Crystal, Symmetry, Case, Theory, Calculated VBM–CBM gap [eV], observed
Al₃Ru₂Zn, Cmmm, -, HSE06 hybrid DFT, 0.00, -
Al₂Mn₃Nb, P4/mmm, -, r2SCAN meta-GGA, 0.00, -
ZrV5W2, I4/mmm, -, HSE06 hybrid DFT, 0.00, -
In2Te3, I41md, -, HSE06 hybrid DFT, 2.04, "In2Te3 (α, F-43m): band gap 1.1 eV (298 K)"
AcLaTl2Se2S2, P2/m, +2.25% shear strain between [010] and [100], HSE12, 2.78, -
Cu₆S₄Se₄SnW, Imm2, (010) plane strained biaxially by +1.6%, TM, 0.42, -
AlBN₂, Cm, (001) plane strained biaxially by +0.75%, DSH, 4.92, -
S₆SeSn₄Te, R3m, -, DFT (PBEsol), 0.17, -
coesite (silicon(IV) oxide), -, -, CAM-B3LYP+SOC, 10.99, SiO2 (phase not stated): band gap 9.0 eV (indirect)
BiLi₆Sb, P4/mmm, -, HSE06@PBE, 0.84, -
As₂Ga₂InP, Imm2, -, r2SCAN meta-GGA, 0.76, -
As₂Pd₂Y, P3̄m1, constrained to the YCu₂As₂ lattice, HISS+SOC, 0.00, -
CoFeO3, R3c, on the lattice of TiFeO3, MS1, 0.00, -
As₂S₂Se₂Sr, P1, -, DD-RSH-CAM, 2.23, -
aluminium monoselenide, R3̄m, -, evGW0@PBEsol, 2.39, -
Pt4SiGe, Imma, -, r2SCAN meta-GGA, 0.00, -